Computed values

According to WC, Ru2MnSb (Fm-3m) has a computed band gap of 0.0 eV.